First-principles data

Formula	System	Method	Remark	Result
hydroxylated α-Al2O3(0001), with 15.3 bridging OH per nm²	surface O atom (bonded to H and 2 Al, and to Al of the adsorbate; donating 2 H bonds to O; 0.2 Å above the adsorbate-free surface's top heavy atom) beside reacted AlMe (turned into CH4Al (with H from the slab, on O)), coverage 0.73 per nm²	PBEsol ΔSCF on r2SCAN+rVV10 geometries	its lab check passed, but had no case like this; other products may be lower	core-level O 1s binding energy (from the vacuum level of the adsorbate-free surface, calibrated to one measured line) 536.62 eV; core-level O 1s binding-energy shift (relative to the substrate's own line) 2.28 eV
clean m-HfO₂(001)	surface O atom (bonded to 2 Hf, and to Si of the adsorbate; 0.1 Å above the adsorbate-free surface's top heavy atom) beside reacted SiH4 (split into SiH3 (on Hf and O) and H (on Hf)), adsorbate coverage of 0.95 per nm²	r2SCAN ΔSCF on r2SCAN+rVV10 geometries	its lab check passed, but had no case like this; the surface is metastable, as it has a lower form; other products may be lower	core-level O 1s binding energy (from the vacuum level of the adsorbate-free surface, calibrated to one measured line) 537.49 eV; core-level O 1s binding-energy shift (relative to the substrate's own line) 1.44 eV; initial-state part of the O 1s shift (relative to the substrate's own line) 0.75 eV; final-state (screening) part of the O 1s shift (relative to the substrate's own line) 0.69 eV